OSG (SiCOH) with one methyl group per three Si atoms (modeled as Si₃₀C₁₀O₅₅H₃₀), one NO molecule, bottleneck geometry for a single cell: centre to nearest atom of the empty glass 1.8 Å, shortest guest–glass separation O···H 2.44 Å; PBE0-D3(BJ) on r2SCAN+rVV10 geometries (remark: not checked against measurements; the glass is a bond-switching model; the search can miss sites where the gas takes an electron or reacts; the top is approximate, as no saddle converged); permeation activation energy EP (maximum along the most favorable pathway through the glass, measured from the free gas) 0.00 eV; migration barrier from the lowest-energy site to the highest saddle point on the most favorable path through the glass 0.24 eV
the reaction CH3CH2CH2* → CH3CH2CH* + H* on Co(0001); harmonic transition-state theory on RPBE//rev-vdW-DF2; lg(k_fwd/s⁻¹) at 200 °C 9.4; lg(k_fwd/s⁻¹) at 300 °C 10.1; lg(k_fwd/s⁻¹) at 400 °C 10.6; lg(k_rev/s⁻¹) at 300 °C, site-normalised, unit coverages 7.4
the reaction 1/2 [IrCl3]2(g) + 3/4 N2H4(g) → Ir(s) + 3/4 N2(g) + 3 HCl(g); ωB97M(2) with measured sublimation enthalpies (remark: the same calculation in ωB97M-V missed its lab check); heat of reaction at 298 K (ΔH) -2.63 eV
polar orthorhombic (Pca21) Hf₀.₅Zr₀.₅O₂ with In on 12.5% of the cation sites and compensating vacancies on 3.12% of the O sites, mechanically free, single Hf₁₄Zr₁₄In₄O₆₂ SQS, monodomain, long axis as 1, polarization as 3, sign of P taken from the fluorite reference; DFT (LDA) (remark: not checked against measurements; the polar phase is strongly distorted); e31 piezoelectric coefficient 0.43 C/m²; e32 piezoelectric coefficient -1.13 C/m²; e15 piezoelectric coefficient 0.45 C/m²; e24 piezoelectric coefficient 1.16 C/m²
hydroxylated m-HfO₂(-111) with terminal and bridging OH coverages of 2.3 and 2.3 nm⁻², Zn atom (bonded to 2 C, and to 2 O of the surface) of intact adsorbed ZnEt2, areal coverage of 0.76 per square nanometer; r2SCAN+rVV10; min. Zn-C bond distance 1.99 angstrom; longest Zn-C bond distance 2.07 angstrom; min. Zn-O bond length (to surface) 2.05 angstrom; longest Zn–O bond length to the surface 2.14 angstrom; height above the topmost non-hydrogen atom of the adsorbate-free surface 0.5 angstrom
zinc-blende InP [F-43m, cubic], substitutional tantalum impurity at the indium site, charge q = 0, 2S = 2, n_def = 1×10²⁰ cm⁻³; HSE06 (partly with r2SCAN force constants) + T-matrix and Boltzmann transport (remark: the same calculation in r2SCAN missed its lab check; leaves out scattering by the defect's spin or reorientation; from a small supercell, whose images affect the defect strongly); lattice thermal conductivity at 300 K with defect scattering from the mass difference only 38.2 W/m-K; lattice thermal conductivity κL at 300 K including only the force-constant perturbation of the defect 47.3 W/m-K
the reaction Ru(acac)3* → Ru(CH3C(O)CHC(CH2)O)(acac)2* + H* on Ru(0001) precovered with 5.0 H per nm², 1.59 nm² cell, acac: acetylacetonate; harmonic transition-state theory on RPBE//rev-vdW-DF2 (remark: the search may have missed a lower arrangement of the layer; any barrier to entering the layer is left out; may be too fast, as any rise to the separated fragments isn't counted); log10 of the reactive uptake coefficient at 300 °C, excluding site blocking by the layer -23.4
the gas-phase reaction TiH(NMe2)3 → Ti(NMe2)3 + H; a collision-limit estimate on r2SCAN-D4//PBE0-D3(BJ) (remark: not checked against measurements); log10 of an upper bound on the high-pressure rate constant in s⁻¹ at 200 °C -15.3; log10 of an upper bound on the high-pressure rate constant in s⁻¹ at 300 °C -9.8; log10 of an upper bound on the high-pressure rate constant in s⁻¹ at 400 °C -5.8
P segregant at the Ta-terminated Ir(111)/WC-type TaN(0001) coincidence interface, substitution at the most open Ir site, coverage one solute per 1.02 nm², 16 and 13 surface cells matched, relative rotation 13.9°, TaN strained 2.7% and 2.7%; DFT (r2SCAN) (remark: not checked against measurements; an idealized interface, with no sites tried inside the TaN); energy of the segregated solute minus that of the solute on a substitutional site in bulk Ir -1.05 eV
Ge_2Si≡Ge• near SiO₂ on relaxed Si₀.₂₅Ge₀.₇₅(001), distance from interface 2 into the Si₀.₂₅Ge₀.₇₅: 0.5 Å; DFT (r2SCAN) (remark: one site in one model; the same calculation in HSE06 failed its lab check on Si and SiC); defect effective U parameter centered on charge state 0 0.68 eV
gas-phase dissociative electron attachment e⁻ + InEt(hmds) → InEt⁻ + hmds, hmds: bis(trimethylsilyl)amido; B2GP-PLYP-D3(BJ)//ωB97X-D3(BJ) (remark: not checked against measurements); thermodynamic energy threshold E_thr at 0 K 2.06 eV
dissociation of CH₃NH* into CH₂NH* and H* on Si-terminated hexagonal MoSi₂(10-11); RPBE//rev-vdW-DF2 (remark: not checked against measurements); ΔrE for separately adsorbed species 0.31 eV
the gas-phase dissociative ionization e⁻ + GeCl3(NiPr2) → GeCl3⁺ + NiPr2 + 2 e⁻; B2GP-PLYP-D3(BJ)//ωB97X-D3(BJ) (remark: not checked against measurements); thermodynamic energy threshold E_thr at 0 K 11.60 eV
single Ag adatom at a close-packed step on Ag(100); r2SCAN+rVV10; energy change on moving from the terrace to the foot of the step -0.319 eV
CaTiO₃ in the perovskite structure with 1 Y and 1 F substituting for Ti and O, respectively, per 8 f.u., most stable configuration found, fully relaxed, P1 symmetry, pseudocubic a ≤ b ≤ c; PBEsol on r2SCAN+rVV10 geometries (remark: not checked against measurements); mean Born effective charge Z*aa of Ca 2.43 e; average Born dynamical charge of Ca along b 2.43 e; average Born effective charge of Ca along the c axis 2.47 e; mean Born effective charge Z*aa of Ti 6.22 e; average Born dynamical charge of Ti along b 6.15 e; average Born effective charge of Ti along the c axis 5.94 e
rutile TiO₂ supercell (8 formula units) with 1 Ba substituting for Ti and 2 F for O, most stable configuration found, fully relaxed cell, orthorhombic Imm2, parent rutile axes with a ≤ b; DFT (LDA) (remark: not checked against measurements; the rutile cell is partly reconstructed); lattice constant a 5.018 angstrom; cell length b 5.018 angstrom; c-axis length 2.946 angstrom; unit-cell volume per formula unit (V/Z) 36.22 Å3; maximum absolute deviation of the lattice angles α, β, γ from 90° 12.5 °